| crystal | symmetry | system | functional | remark | result |
|---|---|---|---|---|---|
| gas-phase oxidative-addition pathway from Ni(CO)3 + NH3 to NiH(NH2)(CO)3 | - | - | ωB97X-D3(BJ) | a species has a lower, rearranged form | Hirshfeld charge on the Ni in the product 0.02 e |
| otherwise clean Si0.5Ge0.5(001)-(2×1) strained to the Si lattice constant (−2.0%) | - | reaction GeH2* → GeH* + H* (decomposition of an adsorbed fragment; the group's H moves to a surface Si atom that is two bonds from its site) bridging the two atoms of one dimer (Si and Si), 2.36 nm² supercell | r2SCAN+rVV10 | one random arrangement of the alloy | H-Si distance at the transition state (a bond that the reaction forms) 1.70 Å; Ge-H distance at the transition state (a bond that the reaction breaks) 1.93 Å; lower bound on the transition state's imaginary frequency 527 cm-1 |
| gaseous SiI3OH | - | - | PBE0-D3(BJ) | - | O-H distance 0.96 Å; Si-O distance 1.63 Å; shortest Si-I distance 2.420 Å; longest Si-I distance 2.44 Å |
| Mo occupying a single Al vacancy 5.5 Å below the γ-TiAl(110) surface with Al termination | - | hkl relative to the axes of the 4-atom unit cell | rev-vdW-DF2 | this method missed its lab check on pure metals | substitution energy (Mo taken from solid Mo, Al returned to solid Al) 0.69 eV |
| the (21-32) twin boundary in WC-type TaN | - | - | r2SCAN + Landauer transport | this method missed its lab check on pure metals' clean boundaries; sensitive to the cell, as the crystal has few channels | specific resistance 121 fΩ m²; mean electron reflection probability 79.4 %; Landauer conductance per area 0.006563 ×10¹⁵ S/m² |
| bare β-Ga2O3(010) | - | reaction Ga* + MoF6(g) → [1 Mo in Ga's place, with 3 F adsorbed]* + GaF3(g) at a top Ga atom (originally bonded to 3 O), 1.37 nm² cell | rev-vdW-DF2//r2SCAN+rVV10 | not checked against measurements; the surface is metastable, as it has a lower form | reaction energy of the conversion -3.43 eV |
| clean Si(001)-2×1, with its top layer of Ge | - | reaction P (adatom) + Ge (top layer) → P (top layer) + Ge (adatom) (an adatom's exchange into the top layer), 2.36 nm² cell | RPBE//r2SCAN+rVV10 | not checked against measurements | activation barrier 0.62 eV; reverse barrier 1.05 eV |
| the reaction CH3NCH* → CH3N* + CH* on Mo/Si-terminated tetragonal MoSi2(110) | - | - | harmonic transition-state theory on r2SCAN+rVV10//rev-vdW-DF2 | the same calculation in rev-vdW-DF2 missed its lab check on barriers | log10 of the forward rate constant in s⁻¹ (200 °C) 0.5; log10 of the forward rate constant in s⁻¹ (300 °C) 2.8; log10 of the forward rate constant in s⁻¹ (400 °C) 4.4; log10 of the backward rate constant in s⁻¹ (300 °C, per site at unit coverages) -9.0 |
| wurtzite AlN | P63mc | Si on N's site, charge +1, spin 1, about Cs symmetry, nucleus: Al with 4 N at 1.86 to 1.93 Å, 4.7 Å from the atom with the most spin, mean of 2 alike | PBEsol on HSE06 geometries | - | net spin on the atom (in its Voronoi cell) 0.009 electrons |
| coherent epitaxial Zn film on Pd(110) | - | 2 atomic layers | r2SCAN+rVV10 | the slab's magnetism may be an artefact | work function 4.55 eV; shortest distance from the first layer to substrate Pd 2.60 Å; Bader charge per atom of the first layer 0.31 e; magnitude of the top layer's Hirshfeld spin moment per atom 0.00 μB |
| methylated amorphous SiO2 with 2.8 × 10¹⁴ Si-CH3/cm² and 1.4 × 10¹⁴ OH/cm² (SiOCH model) | - | reaction O-H* + SiH2I2 → O-SiH2I* + HI at a full inhibitor layer of (dimethylamino)trimethylsilane (bound by SiMe3(NMe2) + H* → SiC3H9* + C2H7N; 0.7 per nm²), surface cell area 1.45 nm² | r2SCAN+rVV10 | one patch of a glass that a learned potential made; the slab may have a lower form | Bader charge of the reacting O atom at the transition state -1.55 e; Bader charge of the reacting H atom at the transition state 0.62 e; Bader charge of the reacting Si atom at the transition state 2.55 e; Bader charge of the reacting I atom at the transition state -0.55 e |
| gas-phase silylation Ru(EtCp)2 + SiH4 → Ru(EtCp)(SiH3) + EtCpH | - | EtCpH: 1-ethylcyclopentadiene | transition-state theory with Eckart tunneling on ωB97M-V//ωB97X-D3(BJ) | not checked against measurements; in ωB97M-V at 300 °C it's limited by the products' separation, so only an upper bound | log10 of the reaction probability per collision (100 °C, high-pressure limit) -38.7; log10 of the reaction probability per collision (200 °C, high-pressure limit) -29.8; log10 of the reaction probability per collision (300 °C, high-pressure limit) -24.0; log10 of the reaction probability per collision (400 °C, high-pressure limit) -19.9 |
| the gas-phase dissociative electron attachment e⁻ + TaCl4(NHMe) → TaCl3(NHMe)⁻ + Cl | - | - | r2SCAN-D4//ωB97X-D3(BJ) | not checked against measurements; a ground state's spin is unsure | thermochemical threshold energy at 0 K 2.81 eV |
| orthorhombic (Pca2_1) Hf0.5Zr0.5O2(111) ferroelectric capacitor with Ru(0001) electrodes at zero bias | - | 6 cation planes thick, ordered alloy, hcp Ru strained to fit the film, abrupt single-domain model, polarization counted from cubic fluorite, with 1 O removed for each outermost cation at its top interface, polarized toward the top interface | LDA on r2SCAN+rVV10 geometries | the same calculation in HSE06 missed its lab check | electron barrier (interface that the polarization points away from) 1.41 eV; electron barrier (interface that the polarization points toward) 1.17 eV; hole barrier (interface that the polarization points away from) 2.54 eV; hole barrier (interface that the polarization points toward) 2.78 eV |
| 4H-silicon carbide | - | C-on-Si antisite paired with F substituting for C (C_{Si}–F_{C}), ground-state configuration in each charge state | DD-r2SCAN | not checked against measurements | relaxation volume (charge 0) -2.4 Å³; slope of the formation energy with tensile biaxial strain in the (001) plane (charge 0) 162 meV/%; slope of the formation energy with tensile strain under uniaxial stress along [100] (charge 0, minimum over orientations) -33 meV/%; slope of the formation energy with tensile strain under uniaxial stress along [100] (charge 0, maximum over orientations) 259 meV/% |
| 5L WS2 (AbA/CaC/AbA/CaC/AbA stacking) | - | stacking listed bottom to top, anions in uppercase | rev-vdW-DF2 with spin-orbit coupling | not checked against measurements | conduction band minimum relative to the vacuum above (at 0.53 of the way from Γ to K) -4.427 eV; share of the conduction band minimum on layer 1 from the bottom 8 %; share of the conduction band minimum on layer 2 from the bottom 29 %; share of the conduction band minimum on layer 3 from the bottom 26 %; share of the conduction band minimum on layer 4 from the bottom 29 %; share of the conduction band minimum on layer 5 from the bottom 8 % |